Hf3Rh6Zn2Ga (space group Immm)
functional: DFT (PBEsol)
formation enthalpy: -0.85 eV/atom

YCrF6 (space group Fm-3m)
functional: r2SCAN meta-GGA
formation enthalpy: -3.75 eV/atom

SrMg3Pd2 (space group P6/mmm)
functional: HSE06 hybrid DFT
remark: doubtful: it includes the strain energy of another functional's geometry
formation enthalpy: -0.60 eV/atom

ordered Y2Se1.5S1.5 (space group Pmc21)
functional: r2SCAN meta-GGA
formation enthalpy: -2.28 eV/atom

B4NAs2Bi (space group I-4)
functional: r2SCAN meta-GGA
formation enthalpy: 0.34 eV/atom

Ca2RhNiGe2 (space group P-4m2)
functional: AM05
formation enthalpy: -0.61 eV/atom

zinc tantalate (ZnTa2O6) (space group C2/m)
functional: AM05
remark: doubtful: it includes the strain energy of another functional's geometry
formation enthalpy: -2.40 eV/atom

PbZn4Se2Te3 (space group R3m)
functional: rev-vdW-DF2
remark: doubtful: it includes the strain energy of another functional's geometry
formation enthalpy: -0.42 eV/atom

Al3AsSb2 (space group P3m1)
functional: r2SCAN meta-GGA
formation enthalpy: -0.34 eV/atom

LiNbO3-type MgTiO3 (space group R3c)
functional: HSE06 hybrid DFT
formation enthalpy: -3.12 eV/atom
lab value: MgTiO3 (R-3): formation enthalpy = -1576.2 kJ/mol

HfCu3SeS3 (space group R3m)
functional: PET-MAD-S 1.6 (machine-learned potential)
formation enthalpy: -0.70 eV/atom

ordered PbSe0.5Te0.5 (space group Pmmn)
functional: r2SCAN meta-GGA
formation enthalpy: -0.58 eV/atom

RbCl2 (space group I4/mmm)
functional: mBEEF
formation enthalpy: -1.54 eV/atom

HfNb3N4 (space group Pmm2)
functional: rSCAN
remark: doubtful: it includes the strain energy of another functional's geometry
formation enthalpy: -1.51 eV/atom

nickel ditelluride (NiTe2) (space group Pa-3)
functional: r2SCAN meta-GGA
formation enthalpy: -0.17 eV/atom
lab value: NiTe2 (P-3m1): formation enthalpy = -21 kcal/mol (298 K)

Ta3NbAsN3 (space group Cm)
functional: DFT (PBEsol)
formation enthalpy: -0.85 eV/atom

ordered Sc0.4In0.2Ga0.4N (space group C2/m)
functional: PET-OMAD-S (machine-learned potential)
formation enthalpy: -0.83 eV/atom

Ti6Nb3NiPd2 (space group Cmmm)
functional: OFR2
formation enthalpy: -0.27 eV/atom

AuSnSb (space group P3m1)
functional: HSE06 hybrid DFT
formation enthalpy: -0.03 eV/atom

Mg3RhCu2 (space group P4/mmm)
functional: DFT (PBEsol)
formation enthalpy: -0.20 eV/atom

Rb3K3Te2SSe3 (space group R3)
functional: HSE06 hybrid DFT
formation enthalpy: -1.00 eV/atom

Au4Mg3In5 (space group P-43m)
functional: DFT (PBEsol)
formation enthalpy: -0.37 eV/atom

NbMo2Al (space group Ama2)
functional: DFT (PBEsol)
formation enthalpy: -0.24 eV/atom

MgNbRuNi (space group F-43m)
functional: r2SCAN meta-GGA
formation enthalpy: -0.19 eV/atom

Ru2Ni2Co (space group Immm)
functional: r2SCAN meta-GGA
formation enthalpy: 0.17 eV/atom

SrZrO2Se (space group P4mm)
functional: RPA@r2SCAN
formation enthalpy: -3.00 eV/atom

TiSe2 (space group Fd-3m)
functional: HSE06 hybrid DFT
remark: doubtful: it includes the strain energy of another functional's geometry
formation enthalpy: -1.26 eV/atom

ordered Mg0.5Hg0.25Zn0.25Se (space group I-42m)
functional: PET-MAD-S 1.6+D3(BJ) (machine-learned potential)
formation enthalpy: -1.00 eV/atom

ordered Hf0.5Zr0.5Al2 (space group F-43m)
functional: DFT-LDA
formation enthalpy: -0.51 eV/atom

ZrTiC2 (space group P-3m1)
functional: r2SCAN-L
formation enthalpy: -0.82 eV/atom

Li2AcBSe2S2 (space group Fmm2)
functional: r2SCAN meta-GGA
formation enthalpy: -1.45 eV/atom

LiLaAg2 (space group R-3m)
functional: RPA@r2SCAN
formation enthalpy: -0.18 eV/atom